First-principles data

DFT-r2SCAN predicts that an O atom (bonded to 1 In and 2 Ga; 3.39 Å from the defect) at an O vacancy (charge 0; the missing O was bonded to 2 In and 1 Ga; nearest metals Ga at 1.7 Å, In at 1.9 Å, In at 2.7 Å, In at 3.5 Å and In at 3.6 Å) in amorphous InGaZnO4 (remark: such values missed their lab check; a learned potential made the glass) has a ¹⁷O quadrupolar coupling constant C_Q of 5.50 MHz and a η$_{Q}$ of 0.01.